Crystal & Space group & System & Theory & Remark & Result \\
\hline
amorphous phase of In-Ga-Zn-O with 1:1:2 cation stoichiometry & - & O atom (of a hydroxyl; neighbours Zn at 2.00 Å (which has 4 O), Zn at 2.03 Å (4 O), Zn at 2.11 Å (4 O); H at 0.986 Å; 0.99 Å from the defect) at interstitial H (charge -1; as a hydroxyl; nearest metals Zn at 2.4 Å, Zn at 2.5 Å, Zn at 2.5 Å, Ga at 2.5 Å and Zn at 2.9 Å) & HSE06 ΔSCF on r²SCAN geometries & a learned potential made the glass; it may ionize in a larger cell; metals trap two of the electrons, and in HSE06 such forms are almost never as stable as charge +1; without the cell's charged background, about 0.2 eV higher per unit of positive charge & core-level O 1s binding-energy shift (relative to its element's mean in the defect-free film) 0.57 eV \\
amorphous InGaZnO$_4$ surface at a coverage of 6.9 OH per nm² & - & N atom (in C4H13N2OTi; bonded to 2 C and Ti, and to Ga of the surface) of the adsorbed product of the step O-Ti(NMe2)3* + H2O → O-Ti(NMe2)2(OH)* + HNMe2 (earlier: Ti(NMe2)4 binds at O-H and loses NMe2 as HNMe2), coverage 0.86 per nm² & HSE06 ΔSCF on r²SCAN+rVV10 geometries & its lab check passed, but had no case like this; one small patch, and a learned potential made the glass; the surface is metastable, as it has a lower form; the product may have lower forms & core-level N 1s binding energy (from the vacuum level of the adsorbate-free surface, calibrated to one measured line) 403.36 eV \\
CO-precovered (11.2 nm⁻²), Al-terminated RuAl(100) with adsorbed Al(CH$_3$)$_3$ & - & 1.07 nm² cell & rev-vdW-DF2 & this method missed its lab check on clean surfaces; it may split as it lands; it binds differently on the clean surface & change in adsorption energy from the clean surface (positive if weaker) 1.19 eV \\
the reaction Mo((CH3)3CN)2(N(CH3)2)2* → Mo(CH3C(CH2)(CH3)N)((CH3)3CN)(N(CH3)2)2* + H* on Mo(321) precovered with 5.4 CO per nm² & - & 1.67 nm² cell & RPBE//rev-vdW-DF2 & - & energy of the transition state relative to the gas-phase reactant 2.21 eV; energy of the transition state less that on the clean surface, both relative to the gas 2.36 eV \\
wurtzite AlN & P63mc & C on N's site next to C on N's site, charge -1, spin 1/2, about Cs symmetry, nucleus: C with 4 Al at 1.91 to 1.96 Å, part of the defect, 2.99 Å from the atom with the most spin & r²SCAN on HSE06 geometries & in a test radical the isotropic part was over 25% off the all-electron value & isotropic ¹³C hyperfine coupling a 64.1 MHz; axial ¹³C hyperfine coupling b (A∥ = a + 2b) 34.5 MHz \\
Al$_2$O$_3$ (amorphous, 7.2 surface F per nm²) & - & surface Al atom (bonded to 4 O and F, and to O of the adsorbate; 1.7 Å below the adsorbate-free surface's top heavy atom) beside intact adsorbed hexafluoroacetylacetone (enol), coverage 0.90 per nm² & r²SCAN ΔSCF on r²SCAN+rVV10 geometries & its lab check passed, but had no case like this; one small patch, and a learned potential made the glass; the surface is metastable, as it has a lower form & core-level Al 2p3/2 binding-energy shift (relative to the substrate's own line) 0.74 eV; initial-state part of the Al 2p3/2 shift (relative to the substrate's own line) 0.65 eV; final-state (screening) part of the Al 2p3/2 shift (relative to the substrate's own line) 0.09 eV \\
amorphous In-Ga-Zn oxide (In:Ga:Zn = 1:3:6) & - & O atom (bonded to 1 In, 2 Ga and 1 Zn; 3.03 Å from the defect) at an O vacancy holding one H (charge -1; as H on metal; the missing O was bonded to 2 Ga and 1 Zn; nearest metals Ga at 1.7 Å, Zn at 1.9 Å, Ga at 2.5 Å, Zn at 3.2 Å and Ga at 3.3 Å) & DFT-r2SCAN & not checked against measurements; a learned potential made the glass; it may ionize in a larger cell; metals trap two of the electrons, and in HSE06 such forms are almost never as stable as charge +1; without the cell's charged background, about 0.2 eV higher per unit of positive charge; with the core hole its sign may differ & initial-state O 1s binding-energy shift (relative to its element's mean in the defect-free film) -0.24 eV; initial-state O 1s binding-energy shift (relative to the same atom without the defect) -0.06 eV \\
reaction Se(CF$_3$)$_2$(g) + e⁻ → Se(CF$_3$)(g) + CF$_3$⁺(g) + 2e⁻ & - & - & CCSD(T)//ωB97X-D3(BJ) & not checked against measurements & thermochemical threshold energy at 0 K 11.73 eV \\
amorphous phase of In-Ga-Zn-O with 1:4:1 cation stoichiometry & - & O atom (neighbours Ga at 1.91 Å (which has 6 O), Zn at 1.99 Å (5 O), In at 2.10 Å (6 O)), defect-free, quenched sample 4, 1 eV broadening, energy scale calibrated to ZnO's measured peak & LAK with a full core hole on r²SCAN geometries & such values missed their lab check; a learned potential made the glass & onset of the O K-edge absorption (where the cross-section reaches 0.25 Mb) 531.70 eV; centroid of the O K-edge absorption (over 528 to 548 eV) 538.56 eV; peak energy of the O K-edge absorption (1st of 2 peaks) 534.0 eV; peak energy of the O K-edge absorption (2nd of 2 peaks) 537.6 eV \\
amorphous In-Ga oxide (In:Ga = 2:1) & - & Ga atom (bonded to 4 O; 2.88 Å from the defect) at an O vacancy (charge +2; the missing O was bonded to 2 In and 1 Ga; nearest metals In at 2.2 Å, In at 2.2 Å, Ga at 2.9 Å, In at 3.1 Å and Ga at 3.2 Å) & DFT-r2SCAN & not checked against measurements; a learned potential made the glass; without the cell's charged background, about 0.2 eV higher per unit of positive charge; with the core hole its sign may differ & initial-state Ga 1s binding-energy shift (relative to its element's mean in the defect-free film) 0.29 eV; initial-state Ga 1s binding-energy shift (relative to the same atom without the defect) 0.18 eV \\
an O vacancy with added 2 H near the interface of La-doped HfO2/SiO2 on Si(001) & - & 0.2 Å into the amorphous HfO2 from interface 2, the first interface of SiO2 with HfO2 & DFT-r2SCAN & one site in one model; this method missed its lab check & O-H bond length (charge state +2) 0.969 Å; harmonic O-H stretch wavenumber (charge state +2) 3691 cm-1; anharmonic O-H stretch wavenumber (charge state +2) 3508 cm-1; harmonic O-D stretch wavenumber (charge state +2) 2687 cm-1; anharmonic O-D stretch wavenumber (charge state +2) 2590 cm-1 \\
low quartz (SiO$_2$) & - & Hf-B pair (Hf$_{\mathrm{Si}}$–B$_{\mathrm{Si}}$), charge 0, spin 1/2, about C1 symmetry, nucleus: Si with 4 O at 1.60 to 1.62 Å, 3.35 Å from the atom with the most spin & PBEsol on HSE06 geometries & - & net spin on the atom (in its Voronoi cell) 0.000 electrons \\
MgZnSe2 & P-4m2 & Si on Se's site, an ordered alloy & DD-RSH-CAM & this charge state isn't settled & distance from the Si atom to its nearest neighbour, Se (charge +4) 2.36 Å; displacement of the Si atom from the lattice site (charge +4) 2.30 Å; distance from the Si atom to its nearest neighbour, Zn (charge +2) 2.34 Å; displacement of the Si atom from the lattice site (charge +2) 1.96 Å; distance from the Si atom to its nearest neighbour, Zn (charge 0) 2.42 Å; displacement of the Si atom from the lattice site (charge 0) 0.20 Å \\
Cl on O's site in amorphous In-Zn oxide (In:Zn = 1:3) & - & - & DFT-HSE06 & a learned potential made the glass; not checked against measurements; a lower hop is often missed; one hop doesn't show how mobile it is & standard deviation over sites of the lowest single-hop barrier (charge +1, Cl moves to another place) 0.84 eV \\
bare Ta(110) & - & surface Ta atom (bonded to 10 Ta, and to 2 O of the adsorbate; 0.1 Å above the adsorbate-free surface's top heavy atom) beside reacted O2 (split into 2 × O (on Ta)), coverage 0.81 per nm² & r²SCAN ΔSCF on r²SCAN+rVV10 geometries & other products may be lower & core-level Ta 4f7/2 binding energy (from the Fermi level, calibrated to one measured line) 22.74 eV; core-level Ta 4f7/2 binding-energy shift (relative to the substrate's own line) 1.17 eV; initial-state part of the Ta 4f7/2 shift (relative to the substrate's own line) 1.23 eV; final-state (screening) part of the Ta 4f7/2 shift (relative to the substrate's own line) -0.06 eV \\
4H-SiC & - & substitutional vanadium impurity at the Si site, 4H polytype, charge -1, spin 1, on the quasi-cubic site of Si, about C3v symmetry & r²SCAN on HSE06 geometries & - & net spin on all the C atoms 0.03 electrons; net spin on all the Si atoms 0.15 electrons; net spin on all the V atoms 1.81 electrons \\
orthorhombic HfO$_2$ & Pca2$_1$ & Ti-Mg pair (Ti$_{\mathrm{Hf}}$–Mg$_{\mathrm{Hf}}$), charge -1, spin 1/2, about C1 symmetry, nucleus: O with 3 Hf at 2.03 to 2.22 Å, 2.58 Å from the atom with the most spin & DD-PBE0 on HSE06 geometries & this charge is never the stable one; the electron may be partly the host's own & isotropic ¹⁷O hyperfine coupling a -12.9 MHz; axial ¹⁷O hyperfine coupling b (A∥ = a + 2b) -13.2 MHz; quadrupole coupling eQVzz/h of ¹⁷O 2.02 MHz; net spin on the atom (in its Voronoi cell) 0.075 electrons \\
the gas-phase protolysis GeH2(OH)2 + H2O → GeH(OH)3 + H2 & - & - & PW6B95-D3(BJ)//ωB97X-D3(BJ) & the same calculation in ωB97M-V missed its lab check on activation energies & activation enthalpy at 298 K (from separated reactants, singlet path) 147.8 kJ/mol \\
polar orthorhombic (Pca21) HfO2 with Sr on 6.25% of the cation sites and W on 6.25% of the cation sites & - & stress-free, one quasi-random Hf28Sr2W2O64 cell & DFT-PBEsol & - & mean static permittivity (at fixed strain) 24.9; static permittivity along the long axis a (at fixed strain) 21.8; static permittivity along b (at fixed strain) 27.9; static permittivity along the polar axis c (at fixed strain) 25.1 \\
gaseous WO(OMe) & - & name: methoxooxotungsten & G0W0@ωB97X-D3(BJ)//ωB97X-D3(BJ) & not checked against measurements & binding energy of occupied level 7 (counted from the highest, with levels of like energy grouped) 12.5 eV; binding energy of occupied level 8 (counted from the highest, with levels of like energy grouped) 12.8 eV; binding energy of occupied level 9 (counted from the highest, with levels of like energy grouped) 16.1 eV; binding energy of occupied level 10 (counted from the highest, with levels of like energy grouped) 16.6 eV; binding energy of occupied level 11 (counted from the highest, with levels of like energy grouped) 22.7 eV; binding energy of occupied level 12 (counted from the highest, with levels of like energy grouped) 27.6 eV \\
m-ZrO$_2$ & - & vacancy-Cl pair (V$_{\mathrm{O}}$–Cl$_{\mathrm{O}}$), charge +1, on the O site with 3 Zr at 2.05 to 2.16 Å, atom: Cl with 4 Zr at 2.48 to 2.72 Å and 7 O at 2.58 to 3.06 Å, part of the defect & DFT-r2SCAN & - & Bader charge of Cl (ground state) -0.75 e \\
amorphous phase of In-Ga-Zn-O with 2:3:1 cation stoichiometry & - & O atom (bonded to 1 In, 1 Ga and 1 Zn; 2.38 Å from the defect) at an O vacancy with one H 2.5 Å away (charge -1; as H on metal; the missing O was bonded to 2 In, 1 Ga and 1 Zn; the metals nearest to the vacant site are In at 1.6 Å, Ga at 1.7 Å, Zn at 2.3 Å, In at 2.6 Å and In at 3.5 Å) & HSE06 on r²SCAN geometries & such values missed their lab check; a learned potential made the glass; metals trap two of the electrons, and in HSE06 such forms are almost never as stable as charge +1 & quadrupole coupling C_Q of ¹⁷O 5.23 MHz \\
amorphous In-Ga oxide (In:Ga = 1:2) & - & H atom (of a hydroxyl; nearest O at 0.971 and 2.54 Å; its O has Ga at 1.93 Å (which has 5 O), In at 2.41 Å (7 O)) at interstitial H (charge +1; as a hydroxyl; nearest metals Ga at 2.3 Å, In at 2.7 Å, Ga at 3.1 Å, In at 3.3 Å and Ga at 3.3 Å) & DFT-r2SCAN & such values missed their lab check, which had only other elements; a learned potential made the glass & quadrupole coupling C_Q of ²H 0.288 MHz; field-gradient asymmetry η 0.07 \\
RuSi & Pm-3m & Ni on Ru's site & optB86b-vdW on r²SCAN geometries & not checked against measurements & solution energy (against bulk Ni and bulk Ru) 1.36 eV \\
clean TiN(100) & - & C atom (in C2H6N; bonded to 3 H and N; one of 2 alike) of the adsorbed product of the step SiH(NMe2)3 → SiH(NMe2)2* + NMe2*, coverage 0.86 per nm² & RPBE ΔSCF on r²SCAN+rVV10 geometries & not checked against measurements; the program warned about the relaxation's electronic state; the product may have lower forms; the hole is probably overscreened in this small cell & core-level C 1s binding-energy shift (relative to C bonded to 3 H and N in gaseous SiH(NMe2)3, after adding the adsorbate-free surface's work function) -2.46 eV \\
Ga-Zn-O in the amorphous phase (Ga:Zn at. ratio 5:1) & - & O atom (bonded to 3 Ga; 3.49 Å from the defect) at an O vacancy with two H 2.7 and 4.2 Å away (charge +2; as one H on metal and a hydroxyl; the missing O was bonded to 3 Ga; the metals nearest to the vacant site are Ga at 2.0 Å, Ga at 2.1 Å, Ga at 2.4 Å, Ga at 2.8 Å and Ga at 3.4 Å) & LAK on r²SCAN geometries & such values missed their lab check; a learned potential made the glass & quadrupole coupling C_Q of ¹⁷O 5.09 MHz \\
C-type Y$_2$O$_3$ & - & substitutional Sb impurity at the Y site, charge -3, spin 1/2, on the Y site with 6 O at a mean 2.28 Å, about C2 symmetry, nucleus: Y with 6 O at 2.18 to 2.37 Å, 3.29 Å from the atom with the most spin, mean of 2 alike & DD-PBE0 on HSE06 geometries & this charge is never the stable one; the isotropic part lacks core polarization & isotropic ⁸⁹Y hyperfine coupling a -5.81 MHz; axial ⁸⁹Y hyperfine coupling b (A∥ = a + 2b) -0.73 MHz \\
diamond-cubic Ge & Fd-3m & B on Ge's site next to interstitial Li, at the measured lattice, charge 0, C3v symmetry & DFT-r2SCAN & may depend on the cell's size and k-points & bond length Li-B (at the defect) 2.311 Å; mean distance from B to 4 Ge neighbours (for the defect's B) 2.190 Å; net spin moment 0 μB \\
Pd substituted at the Zr position in non-crystalline Ru$_{50}$Zr$_{50}$ & - & mean over sites & RPBE on r²SCAN geometries & not checked against measurements; a learned potential made the glass; only 1 site gave a value; sites were chosen for an easy hop of the host's atom & binding energy to a neighbouring Zr vacancy (positive if they attract) 0.06 eV \\
polar orthorhombic Hf$_{0.5}$Zr$_{0.5}$O$_2$ (Pca2₁) with C on 3.12% of anion sites, charge-compensated by vacancies on 3.12% of O sites & - & stress-free, one quasi-random Hf16Zr16C2O60 cell & DFT-PBEsol & not checked against measurements & lattice constant a 5.215 Å; lattice constant b 5.059 Å; lattice constant c 5.078 Å \\
In-Ga-O in the amorphous phase (In:Ga at. ratio 3:1) & - & O atom (bonded to 2 In and 1 Ga; 2.87 Å from the defect) at an O vacancy holding one H (charge +1; as H on metal; the missing O was bonded to 4 In; nearest metals In at 2.2 Å, In at 2.4 Å, In at 2.6 Å, In at 2.7 Å and Ga at 2.9 Å) & LAK on r²SCAN geometries & such values missed their lab check; a learned potential made the glass & quadrupole coupling C_Q of ¹⁷O 5.42 MHz \\
zinc-blende GaP & F-43m & Pd on Ga's site, in its lowest form at each charge & DD-r²SCAN & not checked against measurements & lowest principal value of the elastic dipole (positive if it expands the crystal) (charge -2, Fermi level at the valence band top) -5.0 eV; middle principal value of the elastic dipole (positive if it expands the crystal) (charge -2, Fermi level at the valence band top) 2.2 eV; highest principal value of the elastic dipole (positive if it expands the crystal) (charge -2, Fermi level at the valence band top) 2.2 eV \\